Calculated properties

HSE06 run on normal spinel magnesium aluminium oxide, Zr-for-Al substitution, μ_i = μ_i(pure element) for every species (remark: a hybrid suits this metal reservoir poorly; not checked against measurements) finished: defect formation energy with E_F halfway between the VBM and CBM = 0.24 eV, preferred defect charge q with the electron chemical potential at mid-gap = 1 e, charge-state +1 formation energy (E_F at the VB maximum) = -3.35 eV, charge-state 0 formation energy (E_F at the VB maximum) = 2.38 eV, charge-state -1 formation energy (E_F at the VB maximum) = 9.07 eV
PBEsol run on a 4-atom Pd cluster on bare rutile TiO2(110), lowest form found, unreacted with the surface (remark: the same calculation in r2SCAN+rVV10 missed its lab check; depends on the slab's thickness) finished: average adatom–adatom binding energy per atom of the cluster, isolated-adatom reference (positive = attractive) = 0.95 eV, binding energy of one atom to the rest of the adsorbed cluster, relative to an isolated adatom (positive if bound) = 1.73 eV, excess energy per atom relative to the bulk metal = 1.64 eV, average energy per atom needed to remove all atoms of the cluster from the surface to vacuum as free atoms = 2.81 eV, energy to split into supported clusters of 2 and 2 atoms = 2.09 eV
r2SCAN-D4//ωB97X-D3(BJ) run on product complex of the gas-phase protolysis Ru(Me-amd)2(CO)2 + H2O2 → Ru(Me-amd)(OOH)(CO)2 + HMe-amd, singlet; HMe-amd: N,N'-dimethylacetamidine, Me-amd: N,N'-dimethylacetamidinate (remark: not checked against measurements) finished: 298 K enthalpy referenced to the isolated reactants = -78.3 kJ/mol
r2SCAN run on elemental silicon (Fd-3m), brittle cleavage along a (111) sheet of P solutes occupying Si lattice sites, P areal density 7.8 nm⁻², i.e. 1 per 2D primitive cell, uncharged cell, interlayer spacing 2.36 Å at the cut (remark: on a k-mesh that may miss the band edges) finished: calculated bandgap at a rigid opening displacement of 0.25 Å = 0.00 eV, calculated bandgap at a rigid opening displacement of 0.33 Å = 0.00 eV, calculated bandgap at a rigid opening displacement of 0.45 Å = 0.00 eV, calculated bandgap at a rigid opening displacement of 0.65 Å = 0.00 eV, calculated bandgap at a rigid opening displacement of 0.9 Å = 0.00 eV, calculated bandgap at a rigid opening displacement of 1.4 Å = 0.00 eV
HSE06 + one-dimensional multiphonon theory run on gallium mononitride, Li–Mg defect pair (Li_Ga–Mg_Ga), total magnetic moment 1 μB for q = 0 and 2 μB for q = -1, metastable configuration at q = -1 (remark: such values missed their lab check badly, and real capture can be far faster) finished: electron-capture cross section of the 0 charge state at room temperature, direct multiphonon process = 4.4e-15 cm², electron-capture cross section of the 0 charge state at 150 K, direct multiphonon process = 1.4e-15 cm², electron-capture cross section of the 0 charge state at 450 K, direct multiphonon process = 6.7e-15 cm², direct multiphonon electron capture coefficient at room temperature for the defect in charge state 0 = 1.1e-07 cm³/s, apparent activation energy for thermally activated electron capture, from σ_n(T) near 300 K, capture at charge 0 = 0.03 eV
r2SCAN+rVV10 run on YF3(010), reaction Y* + 3 F* + 2 CH3OH(g) → Y vacancy + YF(OCH3)2(g) + 2 HF(g) at a top Y atom (originally bonded to 8 F), 1.66 nm² cell (remark: this method missed its lab check on which materials etch) finished: ΔE_rxn per atom removed (overall reaction) = 7.72 eV
PBEsol run on Ba,Nb-codoped polar orthorhombic HfO2 (Pca2₁) with 3.12% Ba and 6.25% Nb on the cation sites, fully relaxed, one Hf29Nb2BaO64 SQS, lowest unconstrained polarization switching pathway found for 32 f.u. (remark: not checked against measurements; the saddle is unconfirmed) finished: polarization reversal barrier = 50.8 meV per formula unit
LAK on r2SCAN geometries run on amorphous In-Zn oxide (In:Zn = 1:2), In atom (bonded to 6 O; 2.59 Å from the defect) at an O vacancy holding two H (charge +2; as one H on metal and a hydroxyl; the missing O was bonded to 2 In and 2 Zn; nearest metals Zn at 1.9 Å, In at 2.4 Å, Zn at 2.7 Å, In at 2.7 Å and Zn at 3.1 Å) (remark: such values missed their lab check, which had only other elements; a learned potential made the glass) finished: nuclear quadrupole interaction constant C_Q(¹¹⁵In) = -84 MHz